Co (Fm-3m), A step (close-packed, with a square microfacet) on the (111) surface, unreconstructed, one layer high, from the vicinal (557) surface with terraces 12.0 Å wide by RPBE on rescaled PBEsol geometries (remark: the same calculation in r2SCAN+rVV10 missed its lab check) -> step formation energy per period 425 meV, step formation energy per length 169.2 meV/Å